{"compound": "tetragonal CaF2I2Sr", "space_group": "P4mm, No. 99", "method": "r2SCAN+rVV10", "formation energy [eV atom⁻¹]": -3.12}
{"compound": "orthorhombic CuS3TlZr", "space_group": "Cmcm, No. 63", "method": "DFT (r2SCAN)", "electron effective mass [mₑ]": 0.84}
{"compound": "rhombohedral H2Pa", "space_group": "R-3m, No. 166", "method": "DFT (r2SCAN)", "G-modulus [GPa]": 8.7, "E-modulus [GPa]": 25.4}
{"compound": "orthorhombic GdH4Re", "space_group": "Cmcm, No. 63", "method": "DFT (r2SCAN)", "magnetization M [μB per atom]": 0.00}